At the r2SCAN level, PtTiGeSi [Pmn21, #31] shows a ΔEf of -0.6 eV atom⁻¹.